Simulation summary

| crystal | symmetry | case | theory | remark | result |
|---|---|---|---|---|---|
| CdGeP2 chalcopyrite | - | under biaxial strain of +1% in the (001) plane, other dimensions fixed | PET-OMat-S (machine-learned potential) | - | frequency of the lowest Γ-point optical mode (negative values denote imaginary frequencies) 63.03 cm-1 |
| tetragonal Sc2TiInO | P4/mmm | - | SevenNet-0 (machine-learned potential) | doubtful: it relaxed to a cell whose proportions differ from the given one's by over 8% | frequency of the lowest Γ-point optical mode (negative values denote imaginary frequencies) 88.36 cm-1 |
| Li2TiF6 | P-31m | - | PET-MAD-S 1.6+D3(BJ) (machine-learned potential) | - | frequency of the lowest Γ-point optical mode (negative values denote imaginary frequencies) 177.8 cm-1 |
| trigonal Nb2Os | P-3m1 | - | DFT-PBEsol | - | frequency of the lowest Γ-point optical mode (negative values denote imaginary frequencies) 138.3 cm-1 |
| monoclinic SrMoF6 | C2/m | - | DFT-r2SCAN | doubtful: it relaxed to a cell whose proportions differ from the given one's by over 8% | frequency of the lowest Γ-point optical mode (negative values denote imaginary frequencies) -1255 cm-1 |
| hexagonal YIr3B2 | P6/mmm | - | DFT-HSE06 | - | frequency of the lowest Γ-point optical mode (negative values denote imaginary frequencies) 61.77 cm-1 |
| monoclinic Ti5Al2 | C2/m | 6 GPa | DFT-HSE06 | - | frequency of the lowest Γ-point optical mode (negative values denote imaginary frequencies) 175.5 cm-1 |
| antiperovskite Sr3SnO | Pm-3m | +1.2% biaxial strain in the (001) plane | MACE-MPA-0 (machine-learned potential) | - | frequency of the lowest Γ-point optical mode (negative values denote imaginary frequencies) 71.18 cm-1 |
| Au2Zn | I4/mmm | - | DFT-PBEsol | - | frequency of the lowest Γ-point optical mode (negative values denote imaginary frequencies) 70.03 cm-1 |
| rhombohedral InGeTe2 | R-3m | - | HISS | - | frequency of the lowest Γ-point optical mode (negative values denote imaginary frequencies) -25.74 cm-1 |
| MgCdSSe | P3m1 | -0.5% biaxial strain in the (0001) plane | DFT-PBEsol | - | frequency of the lowest Γ-point optical mode (negative values denote imaginary frequencies) 55.47 cm-1; Tr(κ_L)/3 at 300 K 7.882 W/(m·K); 300 K lattice thermal conductivity (LTC) transverse to the c axis 8.756 W/(m·K); lattice contribution to the c-axis thermal conductivity at 300 K 6.134 W/(m·K); average lattice thermal conductivity of the isotopically pure crystal at 300 K 8.107 W/(m·K) |
| rhombohedral CdZn6S7 | R3m | - | DFT-r2SCAN | - | frequency of the lowest Γ-point optical mode (negative values denote imaginary frequencies) 31.76 cm-1; average high-frequency dielectric constant 5.471; orientationally averaged refractive index in the long-wavelength limit 2.339; refractive index difference n_e − n_o 0.017 |
| cubic NbIrNiAl | F-43m | - | PET-OMat-S (machine-learned potential) | - | frequency of the lowest Γ-point optical mode (negative values denote imaginary frequencies) 39.09 cm-1 |
| hexagonal NaBeSb | P-6m2 | - | DFT (LDA) | - | frequency of the lowest Γ-point optical mode (negative values denote imaginary frequencies) 111.6 cm-1 |
| monoclinic SnPt3Te8 | C2/m | - | rVV10 | - | frequency of the lowest Γ-point optical mode (negative values denote imaginary frequencies) 30.78 cm-1 |
| 2Ha-TaSe2 | - | uniaxial strain ε = +0.8% along [1-100] | rVV10 | - | frequency of the lowest Γ-point optical mode (negative values denote imaginary frequencies) 15.55 cm-1 |
| CsLiSnBr4Cl2 | C2 | -2% biaxial strain in the (001) plane | PET-MAD-S 1.6 (machine-learned potential) | - | frequency of the lowest Γ-point optical mode (negative values denote imaginary frequencies) 29.87 cm-1 |
| NaCa2AsO | P4/mmm | - | DFT-PBEsol | - | frequency of the lowest Γ-point optical mode (negative values denote imaginary frequencies) 101.5 cm-1 |
| monoclinic In4SSe | C2/m | - | DFT-HSE06 | - | frequency of the lowest Γ-point optical mode (negative values denote imaginary frequencies) 37.87 cm-1 |
| tetragonal CaRh4P3 | P4/mmm | - | PET-MAD-S 1.6 (machine-learned potential) | - | frequency of the lowest Γ-point optical mode (negative values denote imaginary frequencies) 91.31 cm-1 |
| tetragonal LaMn2Ga2 | I4/mmm | - | DFT-r2SCAN | not the ground state | frequency of the lowest Γ-point optical mode (negative values denote imaginary frequencies) 108.6 cm-1 |
| cubic Sc6Al2O | Fm-3m | - | DFT-PBEsol | - | frequency of the lowest Γ-point optical mode (negative values denote imaginary frequencies) 106.1 cm-1; electron-phonon coupling strength λ 0.356; average distance an electron travels between collisions at 300 K 3.853 nm |
| Pb5SnS5Se | P3m1 | - | DFT-PBEsol | - | frequency of the lowest Γ-point optical mode (negative values denote imaginary frequencies) 29.75 cm-1 |
| B5PAsSb3 | R3m | -1.5% biaxial strain in the (10-10) plane | DFT-PBEsol | - | frequency of the lowest Γ-point optical mode (negative values denote imaginary frequencies) 69.46 cm-1 |